{"compound": "K3Au3Sb2", "space_group": "R-3m, #166", "system": "O substituting for Sb (O_{Sb})", "method": "r²SCAN+rVV10 with HSE06 band edges", "(+/0) level relative to the valence band maximum [eV]": 0.97, "(+/0) level's depth below the conduction band minimum [eV]": 0.42, "(0/-) level relative to the valence band maximum [eV]": 1.03, "(0/-) level's depth below the conduction band minimum [eV]": 0.37}
{"compound": "Y3Pd20P6", "space_group": "Fm-3m", "system": "(100) surface, ending in 4 Pd over 4 Pd and P and, on the other side, ending in YPd4P4 over 4 Pd", "method": "r2SCAN", "surface energy γ̄ (mean of top and bottom surfaces) [J m⁻²]": 1.44, "mean tensile surface stress averaged over in-plane directions [N/m]": 1.7}
{"compound": "Li8Nb2O9", "space_group": "P-1", "system": "Li on Nb's site, site 2i at 0.14 0.12 0.86", "method": "r²SCAN with HSE06 band edges", "remark": "further charges may be stable", "(+/0) level relative to the valence band maximum [eV]": 1.12, "(+/0) level's depth below the conduction band minimum [eV]": 3.82, "(0/-) level relative to the valence band maximum [eV]": 2.10, "(0/-) level's depth below the conduction band minimum [eV]": 2.84, "(-/2-) level relative to the valence band maximum [eV]": 2.37, "(-/2-) level's depth below the conduction band minimum [eV]": 2.57}
{"compound": "Ba5Au2In", "space_group": "I4/mcm, #140", "method": "r2SCAN", "calculated E_gap [eV]": 0.00}
{"compound": "HfSnSi2O7", "space_group": "C2, #5", "system": "Si monovacancy (V_{Si})", "method": "r²SCAN with HSE06 band edges", "unpaired-spin count for q = -2": 0.00, "unpaired-spin count for q = -3": 1, "unpaired-spin count for q = -4": 0.00}
{"compound": "Co5Ni2", "space_group": "C2/m", "system": "(112) surface, ending in Co5Ni2 over Co5Ni2", "method": "r2SCAN", "surface formation energy [J m⁻²]": 2.28}
{"compound": "BiBO3", "space_group": "P21/c, #14", "system": "Eu substituting for Bi (Eu_{Bi}), in the growth that favours it most", "method": "r²SCAN with HSE06 band edges", "defect formation energy with EF halfway between the VBM and CBM [eV]": 0.53}
{"compound": "Ba3In2P4", "space_group": "C2/c", "system": "interstitial P", "method": "HSE06", "(+/0) level relative to the valence band maximum [eV]": 0.68, "(+/0) level's depth below the conduction band minimum [eV]": 1.14, "(0/-) level relative to the valence band maximum [eV]": 0.69, "(0/-) level's depth below the conduction band minimum [eV]": 1.13}